Within GGA-PBEsol, Cd1 Hg3 S2 Te2 (No. 38) is found to have a volume of 29.7 Å³ per atom.
Within WC, MgCd2Hg2Se5 (I-4m2) is found to have a bulk modulus of 51 GPa.
Within HSE, Co4 Fe1 Ni8 (No. 12) is found to have a net magnetic moment of 1.31 μB per atom.
CrInSe3 (Cmc21) was studied in rev-vdW-DF2, where its volume equals 23.6 Å³ per atom.
Within rVV10, As substituting for Te (site 3 of 3) in Hf2 Nb2 S5 Te3 (No. 6) (site fraction 1/6) is found to have a density of states within about 0.4 eV of the Fermi level of 0.473 states/eV per atom.
Within r2SCANh, Mo1 Se8 W3 (No. 187) is found to have a computed widest gap near the Fermi level of 1.534 eV and a computed gap between filled and empty levels of 1.534 eV.
Within DSH, Mn substituting for Fe in Ca1 Fe1 O5 Sb1 (No. 15) (site fraction 1/4) is found to have a computed widest gap near the Fermi level of 4.753 eV, a computed gap between filled and empty levels of 4.753 eV, a net spin moment of the cell of 1 μB and a largest spin moment on one atom of 4.220 μB.
A (100) slab of Ca1 Ga3 Zn1 (No. 119) (t_film = 4.2 Å) was studied in r²SCAN, where its work function equals 3.83 eV.
Within PET-MAD-S 1.6 (machine-learned potential), a neutral W vacancy (next to 6 N) in TaW2CN2 (P3m1) (24-atom cell, from the pure elements) is found to have a formation energy of -0.99 eV.
Al1 Ga1 La2 Si4 (No. 38) was studied in optB88-vdW (remark: doubtful: it includes the strain energy of another functional's geometry), where its formation energy equals -0.35 eV per atom.
Within SevenNet-l3i5 (machine-learned potential), neutral Li in an interstitial position in F3 Y1 (No. 165) (supercell size: 24 atoms, chemical potential limit: F-rich) is found to have a formation energy of 1.01 eV.
Within HSE12s, NaTaN2 (I-42d) is found to have a volume of 15.6 Å³ per atom.
Ru3 Si2 Zn1 (No. 123) was studied in PET-MAD-S 1.6 (machine-learned potential), where its volume equals 12.7 Å³ per atom.
Ba1 O3 Pt1 (No. 186) was studied in GGA-PBEsol, where its shear modulus (Hill average) equals 28.26 GPa, its Young's modulus (Hill average) equals 74.76 GPa, its elastic constant C11 equals 110.3 GPa, its elastic constant C12 equals 40.05 GPa, its elastic constant C13 equals 29.90 GPa and its elastic constant C33 equals 240.9 GPa.
Within OFR2, a neutral Si antisite on the Rh site in Rh2 Si2 Yb1 (No. 139) (supercell size: 25 atoms) is found to have a density of states within about 0.4 eV of the Fermi level of 0.405 states/eV per atom.
A neutral Al-on-P antisite in Ga3Al3N4P2 (P-4m2) (48-atom cell) was studied in HSE, where its computed gap between filled and empty levels equals 0.000 eV and its largest spin moment on one atom equals 0.000 μB.
Cu3 O4 Sr1 (No. 65) was studied in PBEsol+DMFT, where its largest lasting moment of a d shell in the paramagnet equals 0.471 μB and its largest instantaneous moment of a d shell equals 0.910 μB.
Pb substituting for Li in Li1 N1 Se1 Th1 (No. 166) (site fraction 1/8) was studied in GGA-PBEsol (remark: doubtful: the moment doesn't fit the electron count, so bands are partly filled on this k-mesh), where its net spin moment of the cell equals 0.552 μB and its largest spin moment on one atom equals 0.063 μB.
The (110) surface of ZrPdNiSn (F-43m) (4.5 Å film) was studied in r²SCAN, where its computed band gap equals 0.00 eV.
G-phase MnAl12 was studied in WC, where its density of states within about 0.4 eV of the Fermi level equals 0.302 states/eV per atom.
CaCr2B6 (Immm) was studied in LDA, where its density of states within about 0.4 eV of the Fermi level equals 0.439 states/eV per atom.
Sc3BiSe4TeS (Cm) was studied in HSE, where its computed band gap equals 1.92 eV.
A neutral Hf vacancy (site 2 of 4) in Hf4ZrSe5Te5 (P3m1) (45-atom cell) was studied in r2SCAN+D3(BJ), where its mean outward shift of the defect site's first shell of neighbours equals 0.373 Å and its largest shift of a host atom equals 0.834 Å.
A (110) slab of Au3 Cu1 Hf2 (No. 99) (t_film = 7.4 Å) was studied in GGA-PBEsol, where its work function equals 4.48 eV.
Within HSE06+D3, a 2D form of Hf2 S2 Se4 Ti1 (No. 12) (2L) is found to have a mean distance to the nearest neighbour of 2.546 Å, a height between the outermost atoms of 9.357 Å and a mean spacing of the layers of 6.237 Å.
Within HSE, Al2 Co6 Nb1 Rh6 Ta1 (No. 44) (remark: doubtful: the cell may not be fully relaxed) is found to have a volume of 12.7 Å³ per atom.
Within GGA-PBEsol, Sb substituting for Se (5-fold site) in La4MnOSe6 (P63mc) (1 in 12) is found to have a substitution energy of 2.31 eV.
Au substituting for Bi (site 2 of 2) in rhombohedral BaBiO3 (R-3) (1 in 6) was studied in r2SCAN+rVV10, where its substitution energy equals 3.26 eV.
Within GW (G0W0 from r2SCAN), KCl3 (P-1) is found to have a computed band gap of 5.30 eV.
Within r²SCAN, the (100) surface of Zr2Co2Al (P4/mbm) (6.9 Å film) is found to have a mean distance to the nearest neighbour of 2.519 Å, a distance between the film's outermost nuclei of 5.611 Å and a shortest distance between two atoms of 2.454 Å.
A neutral Pd vacancy (site 3 of 3) in Ni1 Pd3 Se6 (No. 146) (30-atom supercell, referenced to the pure elements) was studied in r²SCAN, where its formation energy equals 1.52 eV.
Within HSE, a neutral Hf vacancy (next to 2 S and 4 Se) in a sheet of Hf1 S1 Se1 (supercell size: 36 atoms) is found to have an electron affinity of 4.86 eV.